Computed values

We ran r2SCAN+rVV10 with HSE06 band edges on a sulfur vacancy defect (Vac_S) in beta-HgS (remark: further charges may be stable) and found that its trap level E_t − E_v (2+/+) is 0.38 eV, its trap depth E_c − E_t (2+/+) is 0.01 eV, its trap level E_t − E_v (+/0) is 0.39 eV and its donor ionization energy (+/0) is 0.00 eV. When the (10-2) surface plane of Tutton's salt K2Fe(SO4)2·6H2O (a half-occupied layer of H termination above a half-occupied layer of H and H) is calculated with r2SCAN+U, the surface LUMO depth below the bulk conduction band minimum is 0.36 eV and the mean in-plane tensile surface stress is 0.4 N/m. When the (010) surface plane of LiB13C2 (Imma) (a half-occupied layer of LiB termination above B) is calculated with r2SCAN meta-GGA, the specific surface energy is 2.4 J m-2. We ran r2SCAN meta-GGA on a self-trapped hole in Dy2OS2 (P21/c) and found that its self-trapping energy is 0.03 eV, its level position above the VBM is 0.78 eV and its structural distortion energy ΔE_dist is 0.75 eV.